We ran r²SCAN on Bi4Y3La5As2Te2 (Cm, monoclinic) and found that its mean bond length at the La site for 6-fold coordination is 3.204 angstrom and its mean bond length at the Y site for 6-fold coordination is 3.171 angstrom.

When Na6LaLuAs4 (C2/m) is calculated with GGA-PBEsol, the mean bond length at the La site for 6-fold coordination is 3.136 angstrom and the mean bond length at the Lu site for 6-fold coordination is 3.064 angstrom.

When La6PSb5 (C2/m, monoclinic) is calculated with r²SCAN, the mean bond length at the La site for 6-fold coordination is 3.241 angstrom.